Simulation summary

(0001) LaF3, ligand transfer F* + AlCl(CH3)2 → CH3* + AlFCl(CH3), which hands CH3 to a top La atom (originally bonded to 9 F; already with 2 CH3 in place of as many F), 1.33 nm² supercell by ωB97M-V//r2SCAN+rVV10 (remark: r2SCAN+rVV10 missed its lab check on barriers; a higher saddle may lie on the way; the ligand ends on another atom) -> highest overall barrier between any state and a later state, with the desorption step counted 2.87 eV
Ge(100)(2×1)-Cl, one Cl atop each dimer atom, etch step (*Ge)GeCl3 + F(g) → *Ge• + GeCl3F(g) (F• breaking the last Ge-Ge back bond; once the site has reacted with 2 Cl2), 1.28 nm² supercell by rev-vdW-DF2//r2SCAN+rVV10 (remark: r2SCAN+rVV10 missed its lab check on barriers; includes the strain of a crowded layer; no saddle was found; semilocal DFT tends to lower or remove radicals' barriers) -> highest overall barrier between any state and a later state, with the desorption step counted 0.30 eV
GaN (0001) slab carrying 0.75 Cl per top Ga, ligand transfer Cl* + HCOOH → HCOO* + HCl, which hands HCOO to a top Ga atom (originally bonded to 3 N and 2 Cl), 1.05 nm² supercell by ωB97M-V//r2SCAN+rVV10 (remark: r2SCAN+rVV10 missed its lab check on barriers; a higher saddle may lie on the way; includes a rearrangement after desorption; the polar slab has an unscreened field) -> highest overall barrier between any state and a later state, with the desorption step counted 1.44 eV
Cl-covered W(110) (5.3 Cl atoms per nm² on the terrace), etch step *WOCl2 + *Cl → WOCl3(g) (the W is an adatom, and takes Cl from the terrace), 1.13 nm² supercell by r2SCAN+rVV10 (remark: not checked against measurements; a higher saddle may lie on the way; the open-shell product is less sure; the saddle may be that of another motion) -> highest overall barrier between any state and a later state, with the desorption step counted 5.15 eV